DFT results

GaOs5Eu2Si8 in I4/mmm
functional: PBE+U
largest atomic spin magnetic moment: 6.660 Bohr magnetons

Cr3ZrN4 in Cmmm
functional: GGA-PBEsol
remark: not the ground state
largest atomic spin magnetic moment: 2.693 Bohr magnetons

Mn2SSe in R-3m
functional: GGA-PBEsol
largest atomic spin magnetic moment: 3.908 Bohr magnetons

FeSr3N3 in P6_3/m, at the lattice parameters of Ba3FeN3
functional: SCAN
largest atomic spin magnetic moment: 1.914 Bohr magnetons